Calculated properties

Formula & Symmetry & System & Theory & Remark & Result \\
\hline
gaseous Te(CF3)⁻ & - & singlet, anion of: (trifluoromethyl)tellurium & ωB97X-D3(BJ) & - & net atomic charge of tellurium in the Hirshfeld scheme -0.63 e; CF3 Hirshfeld charge -0.37 e \\
0.5 ML O(3-fold hollow)/Mo(110)-(2×1) & - & surface Mo atom (bonded to H, O and 10 Mo; 1.1 Å below the adsorbate-free surface's top heavy atom; one of 2 alike) beside intact adsorbed trisilylamine, adsorbate coverage of 0.89 per nm² & r2SCAN on r2SCAN+rVV10 geometries & at best metastable, as a reacted form is lower & Bader atomic charge q(Mo) in the electronic ground state 0.41 e; atoms-in-molecules (AIM) charge on Mo with the core vacancy present and its charge counted -0.03 e \\
(2×1) phase of Cl-covered Si(001) & - & reaction Si2H6(g) + Cl* → SiH3* + SiH3Cl(g) (exchange with a surface group; the two bonds swap partners) at a surface Ge atom next to Ge, surface supercell of 2.36 nm² & HSE06-D3(BJ)//r2SCAN+rVV10 & not checked against measurements & adsorption energy before reaction, E(adsorbed) − E(separated) -0.29 eV; E$_{rxn}$ (separated products vs. separated reactants) -0.75 eV; pre-desorption reaction energy, from separated reactants to adsorbed products -0.68 eV \\
Hf$_{0.5}$Zr$_{0.5}$O$_{2}$(001) thin-film capacitor (polar Pca21 phase, VO$_{2}$-terminated SrVO$_{3}$(001) electrodes, short-circuited) & - & 8 cation planes thick, ordered alloy, cubic perovskite SrVO3 strained to fit the film, abrupt single-domain model, polarization counted from cubic fluorite & LDA on r2SCAN+rVV10 geometries & not checked against measurements; the electrode is strained by up to 6.8%; an electrode reconstructed; sensitive to spin & out-of-plane internal field E$_{int}$ in the film (positive if parallel to the polarization) 0.4 MV/cm \\
Ru(0001) with adsorbed cyclo-C(CH$_{2}$CH$_{3}$)CH$_{2}$CH$_{2}$CHCH & - & - & rev-vdW-DF2 & - & smallest bond length between C of the adsorbate and Ru of the surface 2.14 Å; smallest bond length between H of the adsorbate and Ru of the surface 2.00 Å; longest carbon-carbon bond length in the adsorbate 1.54 Å; r(C–H) within the adsorbate 1.14 Å \\
amorphous Si$_{2}$N$_{2}$O surface terminated with 1.7 NH$_{2}$, 3.4 OH and 3.4 NH groups per nm² & - & reaction O-H* + Si3H8 → O-SiH2(SiH3)* + SiH4, supercell area of 1.18 nm² & ωB97M-V//r2SCAN+rVV10 & not checked against measurements; its edge-sharing tetrahedra may be unusually reactive; one patch of a glass that a learned potential made; the slab has a lower form & ΔE, separated reactants → adsorbed products -1.37 eV; reaction energy including product desorption, relative to the separated reactants -1.30 eV; by-product desorption energy 0.07 eV \\
IrLaAs & I4$_{1}$md & cell and coordinates from the r²SCAN meta-GGA & r²SCAN & - & G/A (ballistic) across (001) 0.272 ×10¹⁵ S/m²; G/A (ballistic) across (100) 0.328 ×10¹⁵ S/m²; G/A (ballistic) across (110) 0.387 ×10¹⁵ S/m²; G/A (ballistic) across (101) 0.339 ×10¹⁵ S/m²; G/A (ballistic) across (111) 0.388 ×10¹⁵ S/m² \\
AlHCl(ads) → AlCl(ads) + H(ads) on the W(110) surface & - & - & harmonic transition-state theory on r2SCAN+rVV10//rev-vdW-DF2 & the same calculation in rev-vdW-DF2 missed its lab check on barriers; no saddle, as the path falls straight to the products & log10(k$_{f}$/s⁻¹) at 200 °C 12.7; log10(k$_{f}$/s⁻¹) at 300 °C 12.7; log10(k$_{f}$/s⁻¹) at 400 °C 12.7; log₁₀(k_−1/s⁻¹), reverse step, per site with θ = 1 for each reacting adsorbate, T = 300 °C 10.8 \\
polar orthorhombic (Pca21) ZrO$_{2}$ with Ba on 3.12% of the cation sites and compensating vacancies on 1.56% of the O sites & - & (111) film, equibiaxial strain +2%, one SQS realization, cell contents Zr$_{31}$BaO$_{63}$ & PBEsol & not checked against measurements & a-axis lattice constant 5.321 Å; lattice constant b 5.094 Å; unit-cell parameter c 5.127 Å \\
amorphous-phase Al$_{2}$SiO$_{5}$ & - & reaction Si-O + HF → Si-F + H-O of one molecule with one Si-O bond, for one 1.57 Å Si–O bond chosen for a low-energy transition state, attacked Si bonded to 4 O, leaving O bonded to 1 Si and 1 Al with a bond angle of 121° & rev-vdW-DF2 on r2SCAN+rVV10 geometries & the same calculation in r2SCAN+rVV10 missed its lab check on reaction energies; a learned potential made the glass; other bonds change too; the search is unsure in glasses with a metal; the attacked bond doesn't fully break & product-state energy with the free molecule plus empty glass as the zero of energy (negative = more stable) -0.63 eV \\
gas-phase reaction SiCl3(CH2CH2CH3) + SiH(OSiH3)3 → Si(OSiH3)3(SiCl2(CH2CH2CH3)) + HCl & - & second reactant: a molecular model of a hydride; surface modeled: silica & ωB97X-D3(BJ) & - & entropy of reaction at 298 K and 1 bar -40.6 J/(mol K); zero-point energy difference (products minus reactants) -5.8 kJ/mol \\
wet chemical oxidation of the Ge-Si bond in SiGe (cluster model Ge(SiH$_{3}$)(OH)$_{2}$-SiH$_{3}$) by HO$_{2}$⁻ in water & - & 3 further explicit waters, etchant at 1 mol/L, a second alternative to the lowest path found, multistep oxidation & ωB97M-V/SMD//B3LYP-D4 & this method missed its lab check; rough, as a constrained structure stands in for a saddle; ωB97M-V's barriers for Ge and SiGe are far above those from measured etch rates & activation free energy at 25 °C (largest rise from the reactants or any earlier minimum) 25.9 kJ/mol \\